Calculated properties

Task: estimate the HSE06 with spin–orbit coupling result for CaSc2Se4 in P2/m.
Answer: undoped Seebeck coefficient with scattering by density of states (900 K) 106 μV/K